First-principles data

With PET-OMAD-S (machine-learned potential), we obtain for the (112̄0) ordered K₀.₅Na₀.₅CdSb surface [P3̄m1] (9.6-Å-thick slab) a surface formation energy of 0.30 J/m².

With SCAN+rVV10, we obtain for the (001) Mg₆Ga₅Al surface [Immm] (6.4-Å-thick slab) a theoretical electronic band gap of 0.00 eV.

With MACE-MPA-0 (machine-learned potential), we obtain for the (110) BaHg₂ surface [Imma] (6.5-Å-thick slab) a surface formation energy of 0.41 J/m².

Calculations on the neutral Vac_C defect in Sc₃PtC [Imma] (30-atom cell, μi = μi(pure element)) with r²SCAN yield a formation energy of 1.31 eV.

With HSEsol, we obtain for the (110) surface of HfTa4Ir5 [P4/mmm] (6.1 Å film) a work function φ of 4.62 eV.

Calculations on the (101) YHf₂Rh₃ surface [P4/mmm] (9.2-Å-thick slab) with GGA-PBEsol yield a work function φ of 3.75 eV.

Calculations on LaAu₂Ag₂ [I4/mmm] with WC yield a DOS near EF (about ±0.2 eV) of 0.408 states/eV per atom.

Calculations on the (100) RbTl₂F₇ surface [Cmmm] (13.8-Å-thick slab) with HSE yield an average distance from each atom to its closest neighbor of 2.247 Å, a separation of the film's two opposite outermost atomic planes of 13.11 Å and a minimum atomic pair distance r_min of 2.059 Å.

Calculations on the neutral Vac_Zn defect (site 1 of 2) in Cs₂Zn₃S₄ [Ibam] (36-atom cell, μi = μi(pure element)) with HSE (remark: doubtful: it includes the strain energy of another functional's geometry) yield a formation energy of 4.89 eV.

Calculations on a neutral Ge vacancy in AgAlGeS4 [I-4] (35-atom cell, from the pure elements) with r2SCAN+D3(BJ)+SOC (remark: doubtful: it includes the strain energy of another functional's geometry) yield a formation energy of 3.59 eV.

With PET-OMat-S (machine-learned potential), we obtain for the (111) L12 titanium trialuminide surface (6.8-Å-thick slab) a surface formation energy of 1.08 J/m².

Calculations on the (010) ordered In₀.₅Al₀.₅As₀.₂₅Sb₀.₇₅ surface [P1] (4.4-Å-thick slab) with GGA-PBEsol yield a conduction band minimum below the vacuum level of 3.73 eV.